Compound & Case & Method & Remark & log10 of the forward rate constant from the adsorbed state (s⁻¹) at 250 °C \\
\hline
amorphous Si3N4 with 4.3 NH2 and 4.3 NH per nm² & reaction Mo(CO)6 → MoC6O6(NH2)* (in which the surface's Si-N bond parts, with what it took from the surface in brackets), 1.16 nm² cell, gas at 10 Pa & transition-state theory on ωB97M-V//r2SCAN+rVV10 & r2SCAN+rVV10 missed its lab check on sticking probabilities; its edge-sharing tetrahedra may be unusually reactive; one patch of a glass that a learned potential made; the slab has a lower form; with estimated vibrations & -4.3 \\
amorphous HfO2 with 6.7 OH per nm² & reaction O-H* + Hf(MeCp)2Me(OMe) → O-Hf(MeCp)2(OMe)* + CH4 (Hf(MeCp)2Me(OMe) = methoxo(methyl)bis(methylcyclopentadienyl)hafnium) at a full inhibitor layer of trimethoxy(propyl)silane (bound by Si(nPr)(OMe)3 + H* → SiC5H13O2* + CH4O; 2.5 per nm²), less one molecule per cell,, 1.19 nm² cell, gas at 10 Pa & transition-state theory on rev-vdW-DF2//r2SCAN+rVV10 & not checked against measurements; a spectator ligand has slipped on or left its metal; one patch of a glass that a learned potential made; with estimated vibrations & -8.6 \\
Ru(0001) with a (2×2) overlayer of 0.25 ML O in hcp hollow sites & reaction Ru(dmbd)(CO)3 → C9H9O3Ru* + H* (by C-H scission, on the surface's metal atoms; Ru(dmbd)(CO)3 = tricarbonyl(2,3-dimethylbutadiene)ruthenium), surface cell area 1.01 nm², p = 10 Pa & transition-state theory on rev-vdW-DF2//r2SCAN+rVV10 & this method missed its lab check on sticking probabilities; with estimated vibrations & -2.8 \\
TiN (100), bare & reaction Mo(PhEt)2 → Mo(PhEt)* + PhEt* (Mo(PhEt)2 = bis(ethylbenzene)molybdenum) at a full inhibitor layer of acetic acid (bound by AcOH → C2H3O2* + ½ H2; 5.6 per nm²), surface cell area 1.78 nm², p = 10 Pa & transition-state theory on optB88-vdW//r2SCAN+rVV10 & not checked against measurements; from a constrained structure, not a true saddle; its electronic state is in doubt; with estimated vibrations & -52.5 \\
clean (110) surface of tungsten & reaction [C2H3O2]* + Hf(OiPr)4 → OiPr* + [C2H3O2]Hf(OiPr)3* (Hf(OiPr)4 = tetraisopropoxohafnium) at a full inhibitor layer of acetic acid (bound by AcOH → C2H3O2* + ½ H2; 7.4 per nm²), surface cell area 1.48 nm², p = 10 Pa & transition-state theory on optB88-vdW//r2SCAN+rVV10 & not checked against measurements; from a constrained structure, not a true saddle; with estimated vibrations & -58.0 \\
amorphous Al2O3 with 7.2 OH/nm² & reaction Si(nPr)Cl3 → SiC3H7Cl2* + Cl* (Si(nPr)Cl3 = trichloro(propyl)silane), surface cell area 1.11 nm², p = 10 Pa & transition-state theory on optB88-vdW//r2SCAN+rVV10 & r2SCAN+rVV10 missed its lab check on sticking probabilities; includes a surface proton's move; one patch of a glass that a learned potential made; the slab has a lower form; with estimated vibrations & 9.3 \\
bare Cu(111) & reaction [C6H5N]H* + SiH3(NiPr2) → [C6H5N]SiH3* + HNiPr2 (SiH3(NiPr2) = (diisopropylamino)silane) at a full inhibitor layer of aniline (bound by aniline → C6H6N* + ½ H2; 5.4 per nm²), 1.48 nm² cell, gas at 10 Pa & transition-state theory on rev-vdW-DF2//r2SCAN+rVV10 & not checked against measurements; from a constrained structure, not a true saddle; with estimated vibrations & -49.2 \\
clean (110) surface of molybdenum & reaction HfCl4 → HfCl4* (between the inhibitors) at a full inhibitor layer of 3-hexyne (bound by hexyne → C6H9* + ½ H2; 3.3 per nm²), less one molecule per cell,, surface cell area 1.54 nm², p = 10 Pa & transition-state theory on optB88-vdW//r2SCAN+rVV10 & not checked against measurements; from a constrained structure, not a true saddle; the top may be a constrained point on the way into the layer; with estimated vibrations & 8.4 \\